Simulation summary

* Cu$_3$VSe$_3$Te in R3m, no. 160: LDA+U (remark: doubtful) m$_e$* 1.95 m_e
* CrN$_2$ in P6$_3$/mmc, no. 194: SOGGA11 ΔE$_f$ -0.2 eV atom⁻¹
* AuMg3Zn2 in Amm2: PET-OMat-S (machine-learned potential) minimum optical phonon frequency ω$_{min}$ at the Γ point (imaginary modes negative) 63.09 1/cm
* SnZnSe$_2$ in R3m, no. 160: PET-OMat-S+D3(BJ) (machine-learned potential) (remark: without LO-TO splitting) highest optical phonon frequency at Γ 238 1/cm
* In$_4$TeSe$_2$S in Pm, no. 6: HSE06+D3(BJ) computed smallest valence-to-conduction band gap at the same k-point 1.135 eV, hole conductivity effective mass (directional harmonic mean) 0.248 m_e, Hill shear modulus 16.92 GPa, VRH-averaged elastic modulus E 42.98 GPa, isotropic Poisson ratio (VRH) 0.270
* zinc-blende MgSe, +2.4% biaxial strain in (111), no Poisson relaxation: MVS computed bandgap 3.7 eV [measured: unstrained MgSe (zincblende, F-43m): band gap = 4.0 eV]
* Rb$_5$NaSOTe in P4mm, no. 99: r2SCAN lattice parameter a 5.837 Å, c-axis length 11.15 Å, D$_{calc}$ 2.735 g/cm3, average nearest-neighbor distance ⟨d$_{NN}$⟩ 2.833 Å
* Nb$_3$B$_4$ in Immm, no. 71, -2.4% biaxial strain in (100), no Poisson relaxation: MACE-MPA-0 (machine-learned potential) elastic strain energy 29.87 meV per atom, average in-plane stress (σ$_{xx}$ + σ$_{yy}$)/2 (tensile > 0) -19.94 GPa
* CaLi2In in Fm-3m: PBEsol average volume per atom 21 Å³/atom
* Pt$_4$Mg$_3$In$_5$ in P$\bar{4}$3m, no. 215: WC computed bandgap 0.0 eV
* LaSbS$_2$F$_2$ in Pmn2$_1$, no. 31, under biaxial strain of +2.25% in the (001) plane: HSE06 computed smallest valence-to-conduction band gap at the same k-point 2.441 eV
* Sc2RuCo3 in R-3m: r2SCAN (remark: without LO-TO splitting) highest optical phonon frequency at Γ 323 1/cm